Computed values

r2SCAN+rVV10 run on ZrSe5 (Cmcm) finished: Se–Se nearest-neighbor distance = 2.37 Å, closest Zr–Se contact distance = 2.73 Å
r²SCAN run on CoRhMnSn (Fm-3m), random alloy finished: average first-neighbour Co–Mn interatomic distance = 2.62 Å, average first-neighbour Co–Sn interatomic distance = 2.63 Å, average first-neighbour Rh–Mn interatomic distance = 2.68 Å, average first-neighbour Rh–Sn interatomic distance = 2.67 Å
r²SCAN run on tetragonal yttrium disilicide, dilute B_Si center (remark: with a chemical potential of 0.0 eV for the replaced atom) finished: solution energy relative to the elemental solute = 0.09 eV
r2SCAN with HSE06 band edges run on Li2CdSiS4 (Pmn21), V_S center, on the 4b lattice site at 0.22, 0.83, 0.88 (remark: further charges may be stable) finished: number of unpaired electrons (q = +2) = 0.00, number of unpaired electrons (q = +1) = 1, number of unpaired electrons (q = 0) = 0.00, number of unpaired electrons (q = -1) = 1
HSE run on LaAg3P2S8 (C2/c), V_La center finished: transition level (-/3-) above Ev = 1.61 eV, transition level (-/3-) below Ec = 1.43 eV
r²SCAN run on Y2SiO4S(011) surface (Pbcm), O-terminated, with S beneath finished: calculated Eg,surf = 2.64 eV
HSE run on gallium arsenide, Si_As-Si_As complex finished: total magnetic moment in charge state 0 = 0 Bohr magnetons, total magnetic moment in charge state -1 = 1 Bohr magnetons, total magnetic moment in charge state -2 = 0 Bohr magnetons
r²SCAN run on Ca6Al7O16 (I-43d), (100) surface, ending in Al over Ca finished: vacuum work function = 3.2 eV [expt.: Ca6Al7O16 (I-43d): work function 2.4 eV (electride C12A7:e-)]
r²SCAN run on Sr2ZnGe2OS6 (P-421m), (100) surface, ending in S over Sr finished: energy of occupied surface states above the valence band maximum = 0.81 eV, direction-averaged surface stress (tensile positive) = 0.3 N/m
r²SCAN run on La2Au3Ga4Al(001) surface (P-4m2), terminated by half a plane of La, with Ga beneath finished: vacuum work function = 2.5 eV
HSE run on BaRh2Si9 (C2/c), As_Si center, 4e Wyckoff site, (x, y, z) = (0, 0.75, 0.25) (remark: further charges may be stable) finished: donor level (+/0) above Ev = 0.34 eV, donor level (+/0) below Ec = 0.00 eV
r2SCAN with HSE06 band edges run on tetragonal silver gallium sulfide, Mg_Ga center, at the allowed chemical potentials that minimize its formation energy finished: defect formation energy of the +1 charge state for EF at the valence band edge = 1.36 eV, defect formation energy of the 0 charge state for EF at the valence band edge = 1.21 eV, defect formation energy of the -1 charge state for EF at the valence band edge = 1.32 eV
r²SCAN run on MoCrB (I4/mcm), random alloy finished: alloy mixing energy E_mix = 58.9 meV per atom, mixing enthalpy interaction parameter = 0.354 eV per shared site, density = 8.15 g/cc, relative volume deviation from Vegard's law = 1.5 %
r²SCAN run on Ba(NO3)Cl (Pnma), (100) surface, ending in O over half a plane of N, 2 O, Cl and Ba finished: calculated Eg,surf = 3.00 eV
r2SCAN+rVV10 with HSE06 band edges run on Ra2SrSe3 (P-3m1), K_Ra center (remark: further charges may be stable) finished: number of unpaired electrons (q = 0) = 1, number of unpaired electrons (q = -1) = 0.00
r²SCAN run on Zr5Te4 (I4/m), Fe at infinite dilution (remark: it replaces Zr; with a chemical potential of -0.33 eV for the replaced atom) finished: solution energy relative to the elemental solute = 1.03 eV
r²SCAN run on Cs3B6H12Se4Br(11-20) surface (P63mc), terminated by 2 H, with Cs beneath finished: energy of occupied surface states above the valence band maximum = 0.71 eV, E_CBM − ESS (lowest unoccupied surface state) = 0.88 eV, direction-averaged surface stress (tensile positive) = 0.0 N/m
r2SCAN with HSE06 band edges run on In7GaO12 (C2/c), Mg_Ga center (remark: further charges may be stable) finished: acceptor level (0/-) above Ev = 0.87 eV, acceptor level (0/-) below Ec = 1.79 eV
r²SCAN run on indium phosphide, Sn_In-Si_In complex finished: binding energy Eb (> 0 is attractive) for Si_In^{•} + Sn_In^{•} -> (Si_In–Sn_In)^{••} = -0.30 eV
r2SCAN with HSE06 band edges run on akimotoite (magnesium metasilicate) (R-3), Yb_Mg center finished: double donor level (2+/+) above Ev = 0.53 eV, double donor level (2+/+) below Ec = 7.60 eV, donor level (+/0) above Ev = 4.67 eV, donor level (+/0) below Ec = 3.46 eV
HSE run on cadmium telluride, Ge interstitial migration, charge state +2 finished: migration energy (Em) for three-dimensional transport = 0.98 eV
r2SCAN with HSE06 band edges run on SrBe2N2 (I4/mcm), C on N's site, in the growth that favours it most finished: formation energy with the Fermi level at midgap = 1.62 eV
HSE run on SnO (Pca21), (010) surface, ending in Sn over O, from the bulk band edges finished: ionization energy = 5.2 eV [expt.: SnO (P4/nmm): ionisation energy 4.65 eV (film, p-type, measured in air, photoelectron spectroscopy in air)]
r²SCAN run on Li3Ga(BO3)2(100) surface (P-1), O-terminated, with Li2B, O and O beneath finished: out-of-plane displacement of outer oxygen atoms (positive away from the slab centre) = -0.32 Å